DFT-r2SCAN run on amorphous In-Ga-Zn-O (In:Ga:Zn = 3:2:1), Zn atom (bonded to 5 O; to 4 O without the defect; 2.39 Å from the defect) at interstitial H (charge +1; as a hydroxyl; nearest metals Zn at 2.4 Å, In at 2.5 Å, Zn at 2.5 Å, Ga at 2.6 Å and Zn at 2.7 Å) (remark: such values missed their lab check; a learned potential made the glass) finished: quadrupole coupling C_Q of ⁶⁷Zn = 17.5 MHz, field-gradient asymmetry η = 0.64
rev-vdW-DF2 run on reaction Al(C2H5)2(hfac)* → Al(C2H5)(hfac)* + C2H5* on Al/Cu-terminated θ-CuAl2(101), hfac: hexafluoroacetylacetonate (remark: this method puts whole depositions too far uphill) finished: reaction energy (each species adsorbed separately) = -0.43 eV
r2SCAN+rVV10//rev-vdW-DF2 run on reaction Co(acac)2(g) + CH3OH(g) → Co(s) + 4 C2H4(g) + 2 CO2(g) + HCHO(g), acac: acetylacetonate (remark: this method missed its lab check, putting depositions too far uphill) finished: electronic reaction energy = 4.07 eV, reaction free energy with each gas at 1 bar (200 °C) = -0.04 eV, reaction free energy with each gas at 1 bar (300 °C) = -0.81 eV, reaction free energy with each gas at 1 bar (400 °C) = -1.56 eV
DD-PBE0 on HSE06 geometries run on alpha-Al2O3, Ge-on-Al substitution paired with a La-on-Al substitution, charge 0, spin 1/2, about C1 symmetry, nucleus: O with 3 Al at 1.84 to 1.96 Å and 1 Ge at 1.94 Å, 1.94 Å from the atom with the most spin (remark: this charge is never the stable one) finished: isotropic ¹⁷O hyperfine coupling a = -146 MHz, axial ¹⁷O hyperfine coupling b (A∥ = a + 2b) = -23.7 MHz, quadrupole coupling eQVzz/h of ¹⁷O = 2.48 MHz, net spin on the atom (in its Voronoi cell) = 0.139 electrons
DD-RSH-CAM run on Ge4Se3S (P-1), Si on S's site, an ordered alloy (remark: may be too deep; a charge may not be stable) finished: emission width at 300 K (electron capture at charge -1) = 0.22 eV
rev-vdW-DF2 with HSE06 band edges run on MgZnO2 (Pmc2_1), Cu-on-Mg substitution, atomically ordered alloy, each species in equilibrium with its pure elemental phase (remark: not checked against measurements) finished: formation energy with Fermi level in mid gap = 5.15 eV, most stable charge with Fermi level in mid gap = 0.00 e
DFT-r2SCAN run on Al8SbAs7 (F-43m), interstitial Mg, chemically ordered alloy (remark: the guest may have taken a host atom's site) finished: Bader charge of the Mg atom (defect charge 0) = 1.58 e
LC-ωPBE-D3(BJ)/SMD//B3LYP-D4 run on HF2⁻-mediated Sc–O bond scission in the Sc2O3 model cluster ScCl2(H2O)-OSc(OH)2(H2O) in water, 3 additional explicit water molecules, 1 M etchant, pathway in which the metal first binds the incoming group (remark: this method missed its lab check; includes the metal's uptake of water; the metal may hold too few waters; forms with a further bridge, which can be much lower, were left out) finished: Gibbs energy of the third intermediate relative to the separated reactants (with the bond whole and a new group other than water on the metal, 25 °C) = -123.5 kJ/mol, Gibbs energy of the fourth transition state relative to the separated reactants (Sc-O breaks, 25 °C) = -105.0 kJ/mol, Gibbs energy of the product complex relative to the separated reactants (25 °C) = -130.0 kJ/mol
ωB97M-V/SMD//B3LYP-D4 run on H3PO4-mediated Si–N bond cleavage in the Si(NH2)3-NH2 cluster model of SiN_x in water, 4 additional explicit water molecules, 1 M etchant, associative pathway, not the lowest path found (remark: this method missed its lab check; rough, as a constrained structure stands in for a saddle; ωB97M-V's Si-N barriers are far below those from measured etch rates) finished: Gibbs energy barrier at 25 °C (largest rise from the reactants or any minimum reached first) = 49.6 kJ/mol
HSE06 on r2SCAN geometries run on In-Ga-O in the amorphous phase (In:Ga at. ratio 3:1), In atom (bonded to 5 O; 3.82 Å from the defect) at an O vacancy (charge 0; the missing O was bonded to 4 In; nearest metals In at 1.7 Å, In at 2.2 Å, In at 2.4 Å, In at 2.8 Å and In at 3.3 Å) (remark: such values missed their lab check, which had only other elements; a learned potential made the glass; it may ionize in a larger cell) finished: quadrupole coupling C_Q of ¹¹⁵In = 382 MHz
HSE06 on r2SCAN+rVV10 geometries run on (Li, Zr) co-doped layered hexagonal GaN with 8.33% Li and 16.7% Zr on the cation sites, layers held flat, no applied stress, one SQS realization with cell contents Ga36Zr8Li4N48 (remark: not checked against measurements) finished: energy relative to the wurtzite phase = 262.8 meV per formula unit
PBEsol ΔSCF on r2SCAN+rVV10 geometries run on clean Al(111) surface, Cl atom (bonded to Si, and to Al of the surface; one of 2 alike) of intact adsorbed SiHCl3, areal coverage of 0.91 per square nanometer (remark: not checked against measurements; partly dissociated, with a bond stretched by over 18%; at best metastable, as a reacted form is lower) finished: core-level Cl 2p3/2 binding-energy shift (relative to Cl bonded to Si in gaseous SiHCl3, after adding the adsorbate-free surface's work function) = -3.70 eV